First-principles data

With evGW0@r²SCAN, we obtain for pyrite-type SiN₂ a calculated widest DOS gap near the Fermi level EF of 7.264 eV and a calculated HOMO-LUMO gap of 7.264 eV.

With r²SCAN+D3(BJ), we obtain for a neutral Pt vacancy (site 3 of 5) in PtSeTe (space group P3m1) (45-atom cell, from the pure elements) an energy of formation of 2.2 eV.

With DFT-PBEsol, we obtain for the (110) surface of Ti3TaRu2 (space group P4/mmm) (6.5 Å film) a calculated Eg of 0.0 eV.

With DFT (r2SCAN), we obtain for Al replacing Si (Al_Si) (next to 6 Co, 1 Mo and 6 Si) in rhombohedral Co₃MoSi₄ (space group R3, No. 146) (on 1 of 16 sublattice sites) an energy of substitution of 0.0 eV.

Calculations on orthorhombic MoZrGe (space group Pnma, No. 62) with WC (remark: doubtful: it includes the strain energy of another functional's geometry) yield a heat of formation of -0.6 eV per atom.

With DFT (r2SCAN), we obtain for the hexagonal GaPt₂Mg (112̄0) surface (space group P6₃/mmc, No. 194) (d_slab = 10.6 Å) a work function Φ of 4.6 eV.

Calculations on tetragonal Cd₂SePo (space group I4̄2d, No. 122) with r²SCAN-L yield a mean atomic volume of 34 A^3/atom.

With TASK, we obtain for a sheet of rhombohedral LaH₂Cl (space group R3̄m, No. 166) (3 monolayers) a harmonic mean of the directional hole effective masses of 0.354 m₀.

Calculations on Fe replacing Cu (Fe_Cu) in tetragonal In₃CuSr (space group I4mm, No. 107) (on 1 of 5 sublattice sites) with hybrid DFT (HSE06) yield a density of electronic states g(E) within roughly 0.4 eV on either side of the Fermi level of 0.346 states/eV per atom, a spin polarization P close to the Fermi level of 0.52 % and a maximum atom-resolved spin moment of 3.154 μB.

With mBEEF, we obtain for a (110) film of IrSr₂ (approximately 8 Å thick, with Co on the outermost Ir sites) a magnetic moment per atom of 0.4 μ_B/atom.

With DFT-PBEsol, we obtain for a neutral Ni-site vacancy (V_Ni) (next to 2 Fe, 8 Ni and 2 Zn) in tetragonal ZnNi₆Fe (space group P4/mmm, No. 123) (32-atom cell, μi = μi(pure element)) an energy of formation of 1.8 eV.

With OFR2, we obtain for orthorhombic Al₅Pt₂Ni₂Si₃ (space group Fmm2, No. 42) (remark: doubtful: it includes the strain energy of another functional's geometry) a NiPtAl₄–NiPtSi₄ mixing energy (P4/mmm endmembers as reference) of -85.30 meV/atom.

With TM, we obtain for the tetragonal Al₄FeSc₂Ge₂ (001) surface (space group I4/mmm, No. 139) (d_slab = 9.4 Å) a work function Φ of 3.4 eV.

With DFT-PBEsol, we obtain for a neutral Y-on-Al antisite (Y_Al) (site 1 of 3) in monoclinic Al₉Y₂La (space group C2/m, No. 12) (36-atom supercell) a density of electronic states g(E) within roughly 0.4 eV on either side of the Fermi level of 0.550 states/eV per atom.

Calculations on vanadium replacing Fe in L12 Pd₃Fe (space group Pm3̄m, No. 221) (on 1 of 8 sublattice sites) with BEEF-vdW yield an energy of substitution of -0.4 eV.

Calculations on a neutral Ru interstitial in CaRuB (space group P4/nmm) (24-atom cell, from the pure elements) with MACE-MPA-0 (machine-learned potential) yield an energy of formation of 1.3 eV.

Calculations on Zr5Ta3C4 (space group Cm) with DFT-PBEsol yield a transverse acoustic velocity vT in polycrystalline form of 2.620 km/s and a Debye temperature from elastic constants of 351.1 K.

With DFT (r2SCAN), we obtain for tetragonal Sn₃Pd₁₂Ta (space group P4/mmm, No. 123) a unit cell dimension a of 3.980 Å and a lattice constant c of 15.97 Å.

Calculations on a neutral Si-site vacancy (V_Si) (next to 2 C) in orthorhombic Si₃C (space group Cmcm, No. 63) (32-atom supercell) with DFT (LDA) yield a density of electronic states g(E) within roughly 0.4 eV on either side of the Fermi level of 0.220 states/eV per atom.

With DFT (r2SCAN), we obtain for Fe substituting for Pd in Pd2In3 (space group P-3m1) (1 in 12) a spin polarization P close to the Fermi level of -7.31 %, a net spin magnetization integrated over the cell of 2.389 μB and a maximum atom-resolved spin moment of 2.584 μB.

Calculations on a neutral Ga-on-Ag antisite in AgGa3Al (space group P63mc) (40-atom cell, from the pure elements) with PET-MAD-S 1.6 (machine-learned potential) yield an energy of formation of 0.3 eV.

With hybrid DFT (HSE06), we obtain for the tetragonal W₄VTa₃ (110) surface (space group P4/mmm, No. 123) (d_slab = 4.5 Å) a work function Φ of 4.8 eV.

Calculations on B2PSb (space group R3m) with DFT (r2SCAN) yield a calculated smallest direct gap of 1.195 eV.

Calculations on the neutral vacancy (V_Rh) in fcc rhodium (27-atom cell, μi = μi(pure element)) with DFT (r2SCAN) yield an energy of formation of 2.2 eV. Experiment gives Rh (Fm-3m) a vacancy formation energy of 1.71 eV.

Calculations on monoclinic SnTiHf₂Te₈ (space group P2/m, No. 10) with r²SCAN+D3(BJ) yield a mean atomic volume of 31 A^3/atom.

Calculations on Zn replacing Mg (Zn_Mg) in orthorhombic Mg₃Sr₄ (space group Cmmm, No. 65) (on 1 of 12 sublattice sites) with PET-MAD-S 1.6 (machine-learned potential) yield an energy of substitution of 0.3 eV.

Calculations on rhombohedral PtMgO₃ (space group R3c, No. 161) with MN15-L yield a median ħω of optical transitions of 4.499 eV.

With DFT (r2SCAN), we obtain for the hexagonal In₃NiRh₂Y₃ (101̄0) surface (space group P6̄2m, No. 189) (d_slab = 6.4 Å) a γ_surf of 1.4 J/m².

With r²SCAN+D3(BJ), we obtain for a neutral Ru-site vacancy (V_Ru) in tetragonal PtRuO₄ (space group I4₁md, No. 109) (24-atom supercell) a density of electronic states g(E) within roughly 0.4 eV on either side of the Fermi level of 0.474 states/eV per atom.

With DFT-PBEsol, we obtain for the tetragonal Ni₂Co₃Si₅ (110) surface (space group P4/mmm, No. 123) (d_slab = 7.9 Å) a density of electronic states g(E) within roughly 0.2 eV on either side of the Fermi level of 0.585 states/eV per atom.

With SOGGA, we obtain for the rhombohedral CuNi₂Y (112̄0) surface (space group R3̄m, No. 166) (d_slab = 8.1 Å) a density of electronic states g(E) within roughly 0.2 eV on either side of the Fermi level of 0.639 states/eV per atom.

Calculations on the monoclinic Hf₅CN₄ (100) surface (space group C2/m, No. 12) (d_slab = 13.9 Å) with DFT (r2SCAN) yield a work function Φ of 3.9 eV.